Q: What does GGA-PBEsol give for Cd3 S3 Te2 Zn2 (I-4m2)?
A: The bulk modulus is 56 GPa.

Task: estimate the PET-OMat-S+D3(BJ) (machine-learned potential) result for Ti4Au4Al3Tl (P-43m).
Answer: bulk modulus 122 GPa

Task: estimate the GGA-PBEsol result for Fe2 Mg1 Mn1 N1 (P4/mmm).
Answer: bulk modulus 196 GPa

Q: What does SevenNet-0 (machine-learned potential) give for Al1 Gd1 Ni1 (P-62m)?
A: The bulk modulus is 92 GPa.

Q: What does PET-OMat-S (machine-learned potential) give for Bi3InSe6 (P21/m)?
A: The bulk modulus is 13 GPa.

Q: What does GGA-PBEsol give for Ti2W5C3N4 (P3m1)?
A: The bulk modulus is 354 GPa.

Q: What does MACE-MPA-0+D3(BJ) (machine-learned potential) give for As3 K4 P1 Si2 (Cm)?
A: The bulk modulus is 33 GPa.

Task: estimate the GGA-PBEsol result for Sn1 Zr2 (P4/nmm).
Answer: bulk modulus 110 GPa

Q: What does MACE-MPA-0 (machine-learned potential) give for Fe1 Ni4 Pd1 (C2/m)?
A: The bulk modulus is 191 GPa.

Q: What does SevenNet-l3i5 (machine-learned potential) give for Ag1 Cu3 Si2 Te8 Zn2 (C2)?
A: The bulk modulus is 45 GPa.

Task: estimate the PET-OMat-S (machine-learned potential) result for V6CrRu5 (Immm).
Answer: bulk modulus 237 GPa

Task: estimate the PET-OMAD-S (machine-learned potential) result for Na2CdBr4 (Cmmm).
Answer: bulk modulus 14 GPa

Task: estimate the EAM (force field) result for Al1 Ta5 W4 (P4/mmm).
Answer: bulk modulus 202 GPa

Task: estimate the MACE-MPA-0 (machine-learned potential) result for Co1 Pt2 W1 (Cmcm).
Answer: bulk modulus 293 GPa

Task: estimate the r²SCAN result for Ca1 O5 Sr1 W1 (P1).
Answer: bulk modulus 68 GPa

Q: What does GGA-PBEsol give for Cd1 K1 Sn1 Te4 Tl1 (I222)?
A: The bulk modulus is 23 GPa.